First-principles data

Formula & Case & Method & Remark & Hill-averaged bulk modulus [GPa] & Arithmetic mean of the Voigt and Reuss shear moduli [GPa] \\
\hline
Hf0.25Zr0.75O2:Si (6.25 cat%) in the monoclinic P21/c phase & fully relaxed Zr23Hf7Si2O64 supercell, one special quasi-random structure & r²SCAN+rVV10 & not checked against measurements & 204 & 89 \\
polar orthorhombic (Pca21) HfO2 with Si on 3.12% of the cation sites and Ce on 3.12% of the cation sites & fully relaxed Hf30SiCeO64 supercell, one special quasi-random structure & r²SCAN & not checked against measurements; uncertain, as one strain is very soft & 195 & 100 \\
tetragonal (P42/nmc) ZrO2 with La on 9.38% of the cation sites and V on 9.38% of the cation sites & stress-free, one quasi-random Zr26La3V3O64 cell & r²SCAN+rVV10 & not checked against measurements; the tetragonal cell is distorted, and is tetragonal only on average & 175 & 52 \\
tetragonal (P42/nmc) Hf0.5Zr0.5O2 with Y on 12.5% of the cation sites and Mo on 6.25% of the cation sites & stress-free, one quasi-random Hf13Zr13Y4Mo2O64 cell & r²SCAN+rVV10 & not checked against measurements; the tetragonal cell is distorted, and is tetragonal only on average & 194 & 63 \\
polar orthorhombic (Pca21) ZrO2 with Sr on 6.25% of the cation sites and W on 6.25% of the cation sites & fully relaxed Zr28Sr2W2O64 supercell, one special quasi-random structure & r²SCAN+rVV10 & not checked against measurements; uncertain, as one strain is very soft & 184 & 95 \\
tetragonal P42/nmc Hf0.5Zr0.5O2 with Sr and W substituting 3.12% and 3.12% of the cations, respectively & fully relaxed Hf15Zr15SrWO64 supercell, one special quasi-random structure & r²SCAN+rVV10 & not checked against measurements & 184 & 56 \\
polar orthorhombic (Pca21) Hf0.5Zr0.5O2 with C on 3.12% of the anion sites and compensating vacancies on 3.12% of the O sites & stress-free, one quasi-random Hf16Zr16C2O60 cell & LDA & not checked against measurements & 232 & 101 \\
monoclinic (P21/c) ZrO2 where La and Sc occupy 3.12% and 3.12% of the cation sites and compensating vacancies occupy 1.56% of the O sites & fully relaxed Zr30LaScO63 supercell, one special quasi-random structure & r²SCAN+rVV10 & not checked against measurements & 162 & 88 \\
carbon-doped polar orthorhombic ZrO2 (space group Pca2_1), C on 1.56% of anion sites, compensating V_O on 1.56% of O sites & Zr32CO62 supercell, cell shape and volume relaxed to zero stress & GGA-PBEsol & not checked against measurements & 211 & 96 \\
polar orthorhombic (Pca21) HfO2 with La on 12.5% of the cation sites, Si on 6.25% of the cation sites and compensating vacancies on 3.12% of the O sites & stress-free, one quasi-random Hf26La4Si2O62 cell & r²SCAN & not checked against measurements & 182 & 69 \\
Pca2₁ Hf0.25Zr0.75O2 with 12.5% Ga on cation sites, compensated by vacancies on 3.12% of O sites & fully relaxed Zr21Hf7Ga4O62 supercell, one special quasi-random structure & GGA-PBEsol & not checked against measurements; the polar phase is strongly distorted; uncertain, as one strain is very soft & 182 & 76 \\